Crystal  System  Functional  Remark  Result
H migration (inward) at NiAl(100) (Al termination)  the most weakly bound atom of an adsorbed layer of 10.6 H atoms/nm² (7 per cell), with the others left on the surface, from its most stable site on the surface to that up to 2.15 Å deep, no tunneling  rev-vdW-DF2 + harmonic transition-state theory  not checked against measurements  log₁₀ rate constant (s⁻¹) at 200 °C 5.1; log₁₀ rate constant (s⁻¹) at 300 °C 6.4; log₁₀ rate constant (s⁻¹) at 400 °C 7.3
gaseous CrCp(CO)(NO)⁻  doublet, anion of: carbonyl(cyclopentadienyl)(nitrosyl)chromium  ωB97X-D3(BJ)  -  shortest centre–ligand Cr–C bond distance 1.846 Å; center-to-ligand d$_{max}$(Cr–C) 2.267 Å; chromium–nitrogen distance 1.703 Å; θ(C-Cr-Cp) 125 °; C–Cr–N valence angle 95 °; angle at Cr between the Cp ring center and N 140 °
Al(C$_2$H$_5$)$_3$(a) → Al(C$_2$H$_5$)$_2$(a) + C$_2$H$_5$(a) on Al-terminated RuAl(100) with 1.9 adsorbed PF$_3$ per nm²  1.07 nm² cell  r2SCAN+rVV10//rev-vdW-DF2  the same calculation in rev-vdW-DF2 missed its lab check on clean surfaces' barriers; an adsorbed state may be short-lived; no saddle, and the path may rise further  proposed-path barrier height above the adsorbed initial state 0.70 eV
amorphous SiO$_2$ bearing F, in a rearranged configuration  one impact of a neutral 25 eV Kr atom, incident along the normal, on a line that passes 0.56 Å from F 1.4 Å below the top and 0.92 Å from Si 2.3 Å below the top, slab at 0 K  PBEsol on r2SCAN geometries  not checked against measurements; the slab is thin for this impact; one trajectory, not a mean; a learned potential made the glass  energy of the relaxed post-impact slab and all outgoing species at rest, relative to the initial slab plus the isolated projectile 3.56 eV